Task: estimate the hybrid DFT (HSE06) result for Sr₂PdAl₂Ga (space group P6̄m2).
Answer: bulk elastic modulus 46 GPa

Q: What does PET-OMat-S+D3(BJ) (machine-learned potential) give for ordered BeSn₀.₅Ge₀.₅P₂ (space group I4̄)?
A: The bulk elastic modulus is 83 GPa.

Q: What does DFT-PBEsol give for Al2AsBi (space group C222)?
A: The bulk elastic modulus is 56 GPa.

Task: estimate the PET-OMAD-S (machine-learned potential) result for HfNb₃ (space group P4/mmm).
Answer: bulk elastic modulus 129 GPa

Task: estimate the DFT-PBEsol result for MgMoAu₂ (space group P4/mmm).
Answer: bulk elastic modulus 152 GPa

Task: estimate the DFT-PBEsol result for PdIrGe2 (space group Pmc21).
Answer: bulk elastic modulus 169 GPa

Task: estimate the PBEsol+D3 result for Mg₂ZnSTe₂ (space group Imm2).
Answer: bulk elastic modulus 53 GPa

Q: What does SevenNet-l3i5 (machine-learned potential) give for Ag₂CdPbS₂Se₂ (space group Fmm2)?
A: The bulk elastic modulus is 45 GPa.

Task: estimate the DFT (r2SCAN) result for Nb₃Pd (space group Pm3̄n).
Answer: bulk elastic modulus 197 GPa

Q: What does DFT-PBEsol give for AuAg₂In (space group Pmmm)?
A: The bulk elastic modulus is 116 GPa.

Q: What does DFT-PBEsol give for Ba₂As₂O₇ (space group Imma)?
A: The bulk elastic modulus is 138 GPa.

Q: What does MACE-MPA-0 (machine-learned potential) give for Ti3N (space group R-3c)?
A: The bulk elastic modulus is 140 GPa.